Calculated properties

| crystal | space group | method | remark | energy of formation [eV/atom] |
|---|---|---|---|---|
| Ag4S3O3 | P1 | PBEsol | - | 0.11 |
| ScZrIr₂ | No. 123 | PBEsol | - | -0.90 |
| CsPbCO₃F | No. 187 | LDA | doubtful: it includes the strain energy of another functional's geometry | -2.01 |
| HfMoSi | Fmmm | HSE06 | - | -0.49 |
| HfTiFe₄ | No. 216 | GAM | doubtful | -0.15 |
| NiCu₈ | No. 139 | PBEsol | - | 0.00 |
| LaPtAl₄Ge₂ | No. 166 | HSE06 | - | -0.79 |
| NaRbSeO₄ | No. 82 | SevenNet-0 (machine-learned potential) | - | -1.39 |
| Pt₃Te₂Se₄ | No. 8 | r2SCAN | doubtful: it includes the strain energy of another functional's geometry | -0.42 |
| Pb₇Ge₉ | No. 156 | PET-OMAD-S (machine-learned potential) | - | 0.26 |
| Cs2SeF2Cl4 | I4/mmm | PET-MAD-S 1.6 (machine-learned potential) | - | -1.71 |
| Sc₂SnSeS₃ | No. 8 | PET-OMat-S (machine-learned potential) | - | -1.44 |
| Ni₂Ga₂Sn | No. 164 | HSE06 | - | -0.33 |
| K₂AlGaSe₄ | No. 82 | PBEsol | - | -0.99 |
| Pt₂Si₂SO₅ | No. 8 | LDA | doubtful: it includes the strain energy of another functional's geometry | -1.50 |
| Cs2HgTe2 | I4/mmm | MACE-MPA-0 (machine-learned potential) | doubtful: it relaxed to a cell whose proportions differ from the given one's by over 8% | -0.82 |
| pyrite-type PtP2 | Pa-3 | optB86b-vdW | doubtful: it includes the strain energy of another functional's geometry | -0.71 |
| Ga₂Sb₂S₃Te₃ | No. 166 | HSE06+D3(BJ) | - | -0.32 |
| AlBiTe2 | C2/c | HSE06 | - | -0.25 |
| BeCdGe₂As₄ | No. 121 | r2SCAN+SOC | doubtful: it includes the strain energy of another functional's geometry | -0.15 |
| Rb₂K₂HgP₂ | No. 166 | PET-MAD-S 1.6+D3(BJ) (machine-learned potential) | - | -0.49 |
| MgCd₃SeSTe₂ | No. 6 | MACE-MPA-0 (machine-learned potential) | - | -0.67 |
| Mg₂Zn₃CdSe₄Te₂ | No. 1 | LDA | doubtful: it includes the strain energy of another functional's geometry | -0.70 |
| TiSnS₂Te₂ | No. 156 | HSE06+D3(BJ) | - | -0.71 |